crystal, system, functional, remark, preferred charge state in the p-type limit (Fermi level at the Si0.75Ge0.25 VBM) [e], charge state with the lowest formation energy for EF at the CBM of Si0.75Ge0.25 [e]
Cl at a regular Si–Si bond near the interface of SiO2 on Si0.75Ge0.25(001) held at the Si lattice constant by strain, 1.6 Å into the Si0.75Ge0.25 from interface 1, HISS, one site in one model; shallow levels aren't counted; the passivant doesn't stay bonded at the defect; the defect moves or rebonds away from this site; its depth differs with its charge, 1, -1